## Ta₂C(011̄1)/BaAg₂(011)
r2SCAN+rVV10 results
ideal work of separation: 1.84 J m⁻²
shortest interatomic distance across the interface: 2.70 angstrom
work function difference (Ta₂C minus BaAg₂): 2.20 eV

## ZrTe(101̄0)/MgSiAs₂(101)
r2SCAN+rVV10 results
remark: this method failed a lab check: work of separation
ideal work of separation: 0.426 J m⁻²

## CoS₂(100)/Al(100)
r2SCAN+rVV10 results
ideal work of separation: 1.30 J m⁻²
shortest interatomic distance across the interface: 2.30 angstrom
work function difference (CoS₂ minus Al): 0.611 eV

## Nb₂Se₃(101̄)/Ag₂SiS₃(001)
r2SCAN+rVV10 results
remark: this method failed a lab check: work of separation
ideal work of separation: 0.370 J m⁻²

## BaSrTi₂O₆(100) [perovskite (110)]/YScO₃(100)
r2SCAN+rVV10 results
ideal work of separation: 2.87 J m⁻²
shortest interatomic distance across the interface: 1.90 angstrom
interfacial dipole: 0.221 eV

## Pmmn Cu3Al(021) on Cmcm ScGe2(010)
r2SCAN+rVV10 results
ideal work of separation: 2.65 J m⁻²
shortest interatomic distance across the interface: 2.36 angstrom
work function difference (Cu₃Al minus ScGe₂): -0.362 eV

## HgF₂(100)/zinc-blende BN(100)
r2SCAN+rVV10 results
ideal work of separation: 3.80 J m⁻²
shortest interatomic distance across the interface: 1.47 angstrom
interfacial dipole: -0.357 eV

## Ga₇Te₁₀(011̄2)/CsCl(110)
r2SCAN+rVV10 results
ideal work of separation: 0.259 J m⁻²
shortest interatomic distance across the interface: 2.26 angstrom
interfacial dipole: 1.45 eV

## Cmce P(010) on F-43m GaAs(110)
r2SCAN+rVV10 results
ideal work of separation: 0.273 J m⁻²
shortest interatomic distance across the interface: 3.43 angstrom
interfacial dipole: 0.0878 eV

## LaCuO₃(011̄2)/Cu(100), lattice match 2
r2SCAN+rVV10 results
ideal work of separation: 3.30 J m⁻²
shortest interatomic distance across the interface: 1.92 angstrom
work function difference (LaCuO₃ minus Cu): 1.92 eV

## AlN(101̄0)/SrSi₆N₈(100)
r2SCAN+rVV10 results
ideal work of separation: 3.37 J m⁻²
shortest interatomic distance across the interface: 1.77 angstrom
interfacial dipole: -1.89 eV

## P42/mnm Ti2N(110) on Fm-3m TiC(100)
r2SCAN+rVV10 results
ideal work of separation: 3.66 J m⁻²
shortest interatomic distance across the interface: 2.00 angstrom
work function difference (Ti₂N minus TiC): -1.27 eV

## I4/mmm In(101) on R-3m Sb2Te3(0001)
r2SCAN+rVV10 results
remark: this method failed a lab check: work of separation
ideal work of separation: 0.463 J m⁻²

## Cmcm TiSi2(010) on P4/nbm BaAl2Te4(100), fit 2
r2SCAN+rVV10 results
remark: this method failed a lab check: work of separation
ideal work of separation: 0.958 J m⁻²

## Ba₃MgNb₂O₉(112̄0)/t-HfO₂(100)
r2SCAN+rVV10 results
ideal work of separation: 1.72 J m⁻²
shortest interatomic distance across the interface: 2.00 angstrom
interfacial dipole: 0.432 eV

## TiGa₃(112)/TiAl₃(112)
r2SCAN+rVV10 results
ideal work of separation: 3.38 J m⁻²
shortest interatomic distance across the interface: 2.65 angstrom
work function difference (TiGa₃ minus TiAl₃): -0.0881 eV

## hexagonal YSi₂(101̄0)/Sc₂Te₃(001)
r2SCAN+rVV10 results
remark: this method failed a lab check: work of separation
ideal work of separation: 0.700 J m⁻²

## MgMoN₂(101̄2)/Ge(100)
r2SCAN+rVV10 results
ideal work of separation: 1.40 J m⁻²
shortest interatomic distance across the interface: 1.84 angstrom
interfacial dipole: 0.228 eV

## Ni(100)/PrMg(100)
r2SCAN+rVV10 results
ideal work of separation: 3.17 J m⁻²
shortest interatomic distance across the interface: 2.60 angstrom
work function difference (Ni minus PrMg): 2.47 eV

## triclinic HfZrO₄(001) [baddeleyite (001)]/ferroelectric orthorhombic HfO₂(100)
r2SCAN+rVV10 results
ideal work of separation: 3.54 J m⁻²
shortest interatomic distance across the interface: 2.13 angstrom
interfacial dipole: -0.426 eV

## R-3m RbDyS2(10-11) on Fd-3m Si(100)
r2SCAN+rVV10 results
ideal work of separation: 0.996 J m⁻²
shortest interatomic distance across the interface: 2.21 angstrom
interfacial dipole: -2.29 eV

## InGaN₂(010) [wurtzite (10-10)]/NaTmS₂(101̄4), lattice match 2
r2SCAN+rVV10 results
ideal work of separation: 0.956 J m⁻²
shortest interatomic distance across the interface: 2.28 angstrom
interfacial dipole: 0.346 eV

## Ta₂C(0001)/La₂Si₂O₇(011)
r2SCAN+rVV10 results
remark: this method failed a lab check: work of separation
ideal work of separation: 1.03 J m⁻²

## ScSi(010)/RbHgF₃(110)
r2SCAN+rVV10 results
remark: this method failed a lab check: work of separation
ideal work of separation: 3.07 J m⁻²

## BaNb₇O₉(001)/Cu(100), lattice match 2
r2SCAN+rVV10 results
ideal work of separation: 1.44 J m⁻²
shortest interatomic distance across the interface: 2.56 angstrom
work function difference (BaNb₇O₉ minus Cu): -1.75 eV

## P6422 TaSi2(10-10) on Fm-3m Cu(111), fit 3
r2SCAN+rVV10 results
ideal work of separation: 3.06 J m⁻²
shortest interatomic distance across the interface: 2.33 angstrom
work function difference (TaSi₂ minus Cu): -1.17 eV

## SrAgP(0001)/Li₃P(101̄0)
r2SCAN+rVV10 results
ideal work of separation: 1.10 J m⁻²
shortest interatomic distance across the interface: 2.46 angstrom
interfacial dipole: 0.224 eV

## CuPN₂(101)/Si(100)
r2SCAN+rVV10 results
ideal work of separation: 2.87 J m⁻²
shortest interatomic distance across the interface: 1.74 angstrom
interfacial dipole: 0.161 eV

## I4/m Ti5Te4(100) on F-43m ScNiSb(110)
r2SCAN+rVV10 results
remark: this method failed a lab check: work of separation
ideal work of separation: 1.23 J m⁻²

## Pm-3m NbO(110) on Imma Zn2SnO4(010) [spinel (110)], fit 2
r2SCAN+rVV10 results
remark: this method failed a lab check: work of separation
ideal work of separation: 3.80 J m⁻²

## ZnAs₂(100)/Sr₂Ge(001)
r2SCAN+rVV10 results
ideal work of separation: 0.970 J m⁻²
shortest interatomic distance across the interface: 2.43 angstrom
interfacial dipole: 1.49 eV

## hexagonal YSi₂(101̄0)/AlGaAs₂(001) [zincblende (100)]
r2SCAN+rVV10 results
remark: this method failed a lab check: work of separation
ideal work of separation: 1.38 J m⁻²